Simulation summary

When LaNiBi in F-43m (compare: mixture) is calculated with BEEF-vdW against the same mixture relaxed again, the BEEF-vdW decomposition energy ΔE_d (compound minus competing-phase mixture) is 10 meV atom⁻¹.